amorphous Al2O3 with 7.2 F per nm², surface Al atom (bonded to 4 O and F, and to F of the adsorbate; 1.8 Å below the adsorbate-free surface's top heavy atom) beside intact adsorbed NF3, coverage 0.90 per nm² by r²SCAN ΔSCF on r²SCAN+rVV10 geometries (remark: its lab check passed, but had no case like this; one small patch, and a learned potential made the glass; the surface is metastable, as it has a lower form; partly dissociated, with a bond stretched by over 18%; its calibration, in a metal, may not carry over; at best metastable, as a reacted form is lower) -> core-level Al 2p3/2 binding energy (from the vacuum level of the adsorbate-free surface, calibrated to one measured line) 82.07 eV
bare RuAl(110), surface Al atom (bonded to 6 Ru and 3 Al, and to Si of the adsorbate; 0.1 Å below the adsorbate-free surface's top heavy atom; one of 2 alike) beside intact adsorbed SiH3, coverage 1.00 per nm² by RPBE ΔSCF on r²SCAN+rVV10 geometries (remark: its lab check passed, but had no case like this; partly dissociated, with a bond stretched by over 18%; its calibration, in a metal, may not carry over; at best metastable, as a reacted form is lower) -> core-level Al 2p3/2 binding energy (from the Fermi level, calibrated to one measured line) 71.74 eV
bare (110) face of NiAl, surface Al atom (bonded to 6 Ni and 4 Al, and to O of the adsorbate; level with the adsorbate-free surface's top heavy atom; one of 2 alike) beside intact adsorbed acetone, adsorption density 1.08 nm⁻² by PBEsol ΔSCF on r²SCAN+rVV10 geometries (remark: its lab check passed, but had no case like this; its calibration, in a metal, may not carry over) -> core-level Al 2p3/2 binding energy (from the Fermi level, calibrated to one measured line) 72.88 eV
bare (101̄0) face of AlN, surface Al atom (bonded to 3 N, and to Cl of the adsorbate; 0.1 Å above the adsorbate-free surface's top heavy atom) beside reacted SiMe3Cl (split into C3H9Si (on Al and N) and Cl (on Al)), adsorption density 1.08 nm⁻² by HSE06 ΔSCF on r²SCAN+rVV10 geometries (remark: its lab check passed, but had no case like this; its calibration, in a metal, may not carry over; other products may be lower) -> core-level Al 2p3/2 binding energy (from the vacuum level of the adsorbate-free surface, calibrated to one measured line) 78.49 eV
α-cristobalite SiO₂(101) surface with 4.9 single silanol groups per nm², Al atom (in C4H9AlO; bonded to O and C, and to 2 O of the surface) of the adsorbed product of the step O-AlMe(OiPr)* + H → O-Al(OiPr)(CH2)* + H2 (earlier: AlMe2(OiPr) monomer binds at O-H and loses Me as CH4), adsorption density 0.61 nm⁻² by PBEsol ΔSCF on r²SCAN+rVV10 geometries (remark: its lab check passed, but had no case like this; its calibration, in a metal, may not carry over; the product may have lower forms) -> core-level Al 2p3/2 binding energy (from the vacuum level of the adsorbate-free surface, calibrated to one measured line) 79.43 eV
bare Al(111), surface Al atom (bonded to 6 Al, and to N of the adsorbate; 0.3 Å above the adsorbate-free surface's top heavy atom) beside the adsorbed product of the step SiMe3* → SiMe2* + Me* (earlier: SiMe3(NMe2) dissociates at its bond to NMe2), coverage 0.91 per nm² by PBEsol ΔSCF on r²SCAN+rVV10 geometries (remark: its lab check passed, but had no case like this; the product may have lower forms) -> core-level Al 2p3/2 binding energy (from the Fermi level, calibrated to one measured line) 72.98 eV, core-level Al 2p3/2 binding-energy shift (relative to the substrate's own line) 0.34 eV
β-Si₃N₄ (0001) facet functionalized with NH₂ at 6.0/nm² and NH at 6.0/nm², Al atom (in AlClH2N; bonded to N and Cl, and to 3 N of the surface) of the adsorbed product of the step N-AlMeCl* + NH3 → N-AlCl(NH2)* + CH4 (earlier: AlMe2Cl monomer binds at N-H and loses Me as CH4), adsorption density 0.67 nm⁻² by PBEsol ΔSCF on r²SCAN+rVV10 geometries (remark: its lab check passed, but had no case like this; its calibration, in a metal, may not carry over; the product may have lower forms) -> core-level Al 2p3/2 binding energy (from the vacuum level of the adsorbate-free surface, calibrated to one measured line) 77.40 eV
silicon (100) surface in the 2×1 reconstruction with one hydrogen atom bonded to each dimer atom, Al atom (in C5H13AlO; bonded to O and 2 C, and to Si of the surface) of reacted AlMe2(OiPr) (inserted into a surface Si-Si bond), adsorption density 0.85 nm⁻² by HSE06 ΔSCF on r²SCAN+rVV10 geometries (remark: its lab check passed, but had no case like this; its calibration, in a metal, may not carry over; other products may be lower) -> core-level Al 2p3/2 binding energy (from the vacuum level of the adsorbate-free surface, calibrated to one measured line) 77.33 eV